With HSE06-D3(BJ)//r²SCAN+rVV10, we obtain for the reaction O-Ta(NMe2)4* + N2H4 → O-Ta(NMe2)3(NHNH2)* + HNMe2 (co-reactant's ligand exchange; following O-H* + Ta(NMe2)5 → O-Ta(NMe2)4* + HNMe2; the grafted Ta is bonded to one O of the surface) on α-cristobalite SiO2(101) with 4.9 single silanols per nm² (1.63 nm² cell) (remark: the saddle covers only a later part of the step) a calculated thin-slab Eg at the TS including surface states of 4.42 eV. Calculations on the etch step (*Si)(*SiH)Si(OH)2 + H2O(g) + H2O(g) → (*Si)Si(OH)3 + *SiH2 + H2O(g) (H2O breaking the Si-Si chain bond, with a second H2O as the proton's relay; once the site has reacted with 1 H2O) on Si(110), with one H on each top Si atom (1.25 nm² cell) with r²SCAN+rVV10 (remark: its k-points omit Γ, so the gap may be too wide) yield a calculated thin-slab energy gap before the reaction step, taking surface states into account of 2.04 eV, a calculated Eg of the thin slab at the TS, surface states included of 1.89 eV and a calculated band gap Eg of the thin slab after reaction (surface states included, any gas-phase product removed) of 2.05 eV. With HSE06-D3(BJ)//r²SCAN+rVV10, we obtain for the etch step (*N)2SiF2 + HF(g) + HF(g) → (*N)SiF3 + *NH + HF(g) (HF breaking the Si-N back bond, with a second HF as the proton's relay; once the site has reacted with 1 HF; the site also has a dative bond to *NH) on amorphous Si3N4 with NH2 and NH surface densities of 4.3 and 4.3 nm⁻² (at the Si that starts bonded to F at 1.64, F at 1.68, N at 1.86, N at 1.96 and N at 1.96 Å, whose 1.86 Å bond breaks, 1.16 nm² cell) (remark: one patch of a glass that a learned potential made; one site of one small amorphous model; the surface is metastable, as it has a lower form) a calculated thin-slab energy gap before the reaction step, taking surface states into account of 4.63 eV, an E_HOMO (slab, before reaction, vs. vacuum) of -5.87 eV and an energy of the lowest unoccupied state of the initial slab, referenced to vacuum of -1.24 eV.